At the PBEsol on rescaled r²SCAN geometries level, brittle cleavage along a (111) sheet of Mn solutes occupying Rh lattice sites in cubic Rh (space group Fm-3m) (4.0 Mn atoms/nm² (1 per 4 primitive surface cells), charge-neutral supercell, cleaved between atomic layers 2.19 Å apart) (remark: the same calculation in r2SCAN missed its lab check) shows a change in relaxed work of separation per Mn atom (bulk-to-surface segregation energy, negative if embrittling) of 0.00 eV and a change in relaxed work of separation ΔW_sep/W_sep,0 relative to the pure crystal of 0.0 %.